Calculated properties

## a-Al24.4La11.4Si3.5O60.7
r2SCAN+rVV10 results
remark: a learned potential made the glass
ρ: 4.19 g/cm3